MnFeGaO$_{4}$ in Imma, no. 74, transition: Curie
functional: r2SCAN fit to orders
mean-field Curie temperature from energy mapping: 733 K
paramagnetic Curie temperature θ$_{p}$ by total-energy mapping of magnetic orders: -1063 K
magnon bandwidth W from a fit to the energies of magnetic configurations: 83 meV

PaV$_{3}$O$_{6}$ in R3, no. 146, transition: Curie
functional: r2SCAN fit to orders
mean-field Curie temperature from energy mapping: 507 K
paramagnetic Curie temperature θ$_{p}$ by total-energy mapping of magnetic orders: -203 K
magnon bandwidth W from a fit to the energies of magnetic configurations: 151 meV
spin-wave stiffness D from energy mapping: 611 meV Å²